{"formula": "monoclinic ZrO2", "sg": "P21/c", "case": "Au on Zr's site, charge +2, spin 1/2, about C1 symmetry, nucleus: O with 1 Au at 2.04 Å and 3 Zr at 2.19 to 2.42 Å, 2.71 Å from the atom with the most spin", "xc": "r²SCAN on HSE06 geometries", "quadrupole coupling eQVzz/h of ¹⁷O [MHz]": -8.04, "net spin on the atom (in its Voronoi cell) [electrons]": 0.027}
{"formula": "ferroelectric orthorhombic HfO2", "case": "defect pair of a magnesium dopant on a hafnium site and a magnesium dopant on a hafnium site (MgHf–MgHf), charge -1, spin 1/2, about C1 symmetry, nucleus: O with 1 O at 1.33 Å, 2 Mg at 2.25 to 2.30 Å and 1 Hf at 2.50 Å, 1.33 Å from the atom with the most spin", "xc": "PBEsol on HSE06 geometries", "remark": "this charge is never the stable one; the electron may be partly the host's own; the sign means little, as η is near 1", "quadrupole coupling eQVzz/h of ¹⁷O [MHz]": 14.2}
{"formula": "alpha-Al2O3", "sg": "R-3c", "case": "Ga on Al's site next to interstitial O, charge -1, spin 1/2, about C1 symmetry, nucleus: O with 3 Al at 1.81 to 1.96 Å and 1 Ga at 1.91 Å, 3.86 Å from the atom with the most spin", "xc": "r²SCAN on HSE06 geometries", "remark": "this charge is never the stable one", "quadrupole coupling eQVzz/h of ¹⁷O [MHz]": -2.48, "net spin on the atom (in its Voronoi cell) [electrons]": 0.049}
{"formula": "rutile (O2Ti)", "case": "ruthenium dopant on a titanium site (RuTi), charge +1, spin 3/2, about D2h symmetry, nucleus: O with 3 Ti at 1.95 to 1.97 Å, 3.55 Å from the atom with the most spin, mean of 4 alike", "xc": "r²SCAN on HSE06 geometries", "quadrupole coupling eQVzz/h of ¹⁷O [MHz]": 1.38, "net spin on the atom (in its Voronoi cell) [electrons]": 0.006}
{"formula": "ordered Hf0.5Zr0.5O2", "sg": "Pc", "case": "defect pair of a carbon dopant on an oxygen site and a strontium dopant on a hafnium site (CO–SrHf), polar orthorhombic phase, Hf and Zr in alternate (001) planes, charge -1, spin 1/2, on the O site with 2 Hf and 1 Zr at a mean 2.11 Å, about C1 symmetry, nucleus: O with 2 Hf at 2.13 to 2.28 Å and 2 Zr at 2.18 to 2.20 Å, 2.62 Å from the atom with the most spin", "xc": "r²SCAN on HSE06 geometries", "quadrupole coupling eQVzz/h of ¹⁷O [MHz]": -1.35, "net spin on the atom (in its Voronoi cell) [electrons]": 0.030}
{"formula": "α-quartz SiO2", "sg": "P3221", "case": "N on O's site next to interstitial Li, charge -1, spin 1/2, about C1 symmetry, nucleus: O with 2 Si at 1.60 to 1.66 Å, 1.66 Å from the atom with the most spin", "xc": "r²SCAN on HSE06 geometries", "remark": "this charge is never the stable one", "quadrupole coupling eQVzz/h of ¹⁷O [MHz]": -5.62, "net spin on the atom (in its Voronoi cell) [electrons]": 0.034}
{"formula": "rock-salt MgO", "case": "defect pair of a sodium dopant on a magnesium site and a titanium dopant on a magnesium site (NaMg–TiMg), charge -1, spin 1, about C2v symmetry, nucleus: O with 5 Mg at 2.07 to 2.13 Å and 1 Ti at 2.17 Å, 2.17 Å from the atom with the most spin, mean of 2 alike", "xc": "r²SCAN on HSE06 geometries", "remark": "the sign means little, as η is near 1", "quadrupole coupling eQVzz/h of ¹⁷O [MHz]": -0.40}
{"formula": "hexagonal La2O3", "sg": "P-3m1", "case": "bismuth dopant on a lanthanum site (BiLa), charge +1, spin 1/2, about C3v symmetry, nucleus: O with 5 La at 2.53 to 2.77 Å, 3.15 Å from the atom with the most spin, mean of 3 alike", "xc": "r²SCAN on HSE06 geometries", "remark": "this charge is never the stable one", "quadrupole coupling eQVzz/h of ¹⁷O [MHz]": -1.30, "net spin on the atom (in its Voronoi cell) [electrons]": 0.077}